Computed values

GFN1-xTB (tight binding) predicts that a neutral H interstitial in GeSi4C in Imm2 (30-atom cell) has a near-Fermi-level density of states (DOS, window half-width ≈ 0.4 eV) of 0.152 states/eV per atom.

LDA (VWN) predicts that hcp copper has a near-Fermi-level density of states (DOS, window half-width ≈ 0.4 eV) of 0.317 states/eV per atom.

DFT-r2SCAN gives a (11-20)-oriented surface of PtSrAs in P6_3/mmc, hexagonal (thickness t = 8.6 Å) a near-Fermi-level density of states (DOS, window half-width ≈ 0.4 eV) of 0.658 states/eV per atom.

DFT-PBE predicts that ordered W0.5Mo0.5N in P3m1, trigonal has a near-Fermi-level density of states (DOS, window half-width ≈ 0.4 eV) of 0.385 states/eV per atom.

PBE+D3(BJ) gives a neutral S vacancy (Vac_S) (site 4 of 4) in VMoS4 in P-3m1, trigonal (48-atom supercell) a near-Fermi-level density of states (DOS, window half-width ≈ 0.4 eV) of 0.313 states/eV per atom, a DOS spin polarization near E_F of -16.88 %, a M_tot per cell of 6.165 μB and a largest local spin magnetic moment μ_spin of 0.640 μB.

DFT-r2SCAN gives A15 Nb3Pb in Pm-3n a near-Fermi-level density of states (DOS, window half-width ≈ 0.4 eV) of 1.085 states/eV per atom.

AM05 predicts that a Ge dopant on a Si site (Ge_Si) (next to 2 Co, 2 Ni and 6 Si) in Ni3CoSi8 in Cmmm, orthorhombic (doped with 6.25% germanium) has a near-Fermi-level density of states (DOS, window half-width ≈ 0.4 eV) of 0.220 states/eV per atom.

DFT-PBE gives SnRuSr2O6 in I4/m, tetragonal (remark: not the ground state) a near-Fermi-level density of states (DOS, window half-width ≈ 0.4 eV) of 0.331 states/eV per atom, a DOS spin polarization near E_F of -85.83 % and a largest local spin magnetic moment μ_spin of 1.413 μB.

RPBE predicts that the neutral B self-interstitial (B_i) in PtRh5B6 in R32, rhombohedral (24-atom supercell) has a near-Fermi-level density of states (DOS, window half-width ≈ 0.4 eV) of 0.293 states/eV per atom.

DFT-r2SCAN gives a Mn dopant on a Hf site (Mn_Hf) in Nb2Hf in P-3m1, trigonal (doped with 16.7% manganese) a near-Fermi-level density of states (DOS, window half-width ≈ 0.4 eV) of 1.212 states/eV per atom.

SCAN gives γ-molybdenum monocarbide in P-6m2, hexagonal a near-Fermi-level density of states (DOS, window half-width ≈ 0.4 eV) of 0.204 states/eV per atom.

DFT-PBE gives a neutral Si-on-Ti antisite (site 2 of 3) in NbTi3Si4 in Pmmm (32-atom cell) a near-Fermi-level density of states (DOS, window half-width ≈ 0.4 eV) of 0.585 states/eV per atom.